Calculated properties

crystal; case; functional; remark; result
(0001)-oriented α-quartz (SiO2) with 9.7 × 10¹⁴ geminal surface hydroxyls per cm²; "etch step (*O)Si(OH)3 + H3PO4(g) → *OH + Si(OH)3(OPO(OH)2)(g) (H3PO4 breaking the last Si-O back bond; once the site has reacted with 1 H2O), 1.44 nm² supercell"; HSE06-D3(BJ)//r²SCAN+rVV10 with a ωB97M-V cluster correction; "r2SCAN+rVV10 missed its lab check on barriers; a barrierless path may exist; a higher saddle may lie on the way"; "energy barrier from the adsorbed reactants to the transition state 1.56 eV; transition state energy E_TS referenced to the free reactants 0.40 eV; energy barrier for the back reaction from the adsorbed product complex 1.29 eV; overall energy barrier (largest increase from any state to a subsequent one, including desorption) 1.72 eV"
H-terminated Si(110) except at the reaction site; reaction BH3(g) → BH2* + H* (dissociative adsorption) at two bonded surface atoms (bare Si and bare Si), surface cell area 1.25 nm²; rev-vdW-DF2//r²SCAN+rVV10; "r2SCAN+rVV10 missed its lab check on barriers; a higher saddle may lie on the way; the saddle covers only a later part of the step"; "activation energy relative to the initial point of the path 0.03 eV; relative energy of the transition state (zero = separated reactants) -1.68 eV; E_a,rev 0.33 eV"